Simulation summary

Within PBE+D3(BJ), W₂Mo₂SSe₇ (P3m1) (-1.6% biaxial strain in the (0001) plane) is found to have an atomic volume of 19 A^3/atom.
InAuO (indium gold oxide) (Cmme) was studied in PBE+D3 (remark: doubtful: it relaxed to a cell whose proportions differ from the given one's by over 8%), where its ΔHf equals -0.3 eV atom⁻¹.
ScYN2 (P3m1) was studied in PBE0, where its calculated band gap equals 1.6 eV.
Within PBE+D3(BJ), LaLuH₆ (lanthanum lutetium hydride) (R-3m) (remark: doubtful) is found to have an electronic DOS in a window of about ±0.2 eV centered on the Fermi energy of 0.051 states/eV per atom.